formula & case & functional & remark & ΔEr averaged over coverage from 0 to this value [eV] \\
\hline
Ge(110), with one H on each top Ge atom, after adsorbing 1.5 H per nm² & reaction H(g) → H(surface), 1.36 nm² cell & HSE06//r²SCAN+rVV10 & r2SCAN+rVV10 missed its lab check on metals; a rebuilt layer, which a real surface needn't reach & -1.96 \\
Si(100)-p(2×2) + 13.5 S/nm², adsorbed on the bare buckled-dimer surface & reaction S(g) → S(surface), 1.18 nm² supercell & r²SCAN+rVV10 & this method missed its lab check on metals; a rebuilt layer, which a real surface needn't reach & -4.61 \\